With r²SCAN, we obtain for Al2CoLi2Si (P-3m1, No. 164) a magnetic moment per atom of 0.0 Bohr magnetons per atom.